DFT results

the Bethe-Salpeter equation (on r²SCAN's bands) run on Li2GeSiO5 [P1], gap: G0W0 finished: S_1 exciton binding energy (BSE) = 1.418 eV, energy of the first bright exciton relative to the lowest singlet exciton = 0.000 meV, energy spacing from the lowest singlet exciton (S_1) to the first nondark one = 0.000 meV, total oscillator strength per unit volume of the lowest-energy bright exciton = 0.69 per nm³, polarization-maximized oscillator strength of the lowest bright excitonic transition = 2.1 per nm³, energy of the lowest singlet exciton relative to the lowest triplet = 418.7 meV
r²SCAN+rVV10 run on rhombohedral HfBBr [R3m] finished: volume = 16.4 Å³/atom
PET-OMat, harmonic (on a structure that the potential relaxed and DFT didn't) run on TiCrH3 [P4/nmm], element: H finished: frequency of the softest zone-centre optic mode with a machine-learning interatomic potential (negative when imaginary) = 129 cm-1, ML-potential frequency of the top Gamma-point phonon excluding the LO shift = 1341 cm-1, lowest vibrational wavenumber among modes that double the unit cell (machine-learned force field, negative when imaginary) = 65 cm-1, wavenumber of the largest imaginary mode from a machine-learned force field (written as negative, 0 if absent) = 0 cm-1, maximum phonon frequency (machine-learning potential) = 1368 cm-1, mean phonon frequency ⟨ω⟩ (MLIP) = 836 cm-1
r2SCAN meta-GGA run on monoclinic RbVMoO6 [Cc] finished: D_calc = 4.20 g cm⁻³